{"formula": "Sr2ZrO4 (010) surface", "sg": "#55", "case": "5.1 Å thin film", "xc": "DFT-HSE06", "computed smallest direct gap [eV]": 4.111}